DFT results

formula	symmetry	theory	result
EuIrAl2	Cmcm	r2SCAN	volume 20.7 Å³ per atom
Fr<sub>4</sub>CsAgBi<sub>2</sub>	R-3m	r2SCAN+rVV10	computed band gap 0.42 eV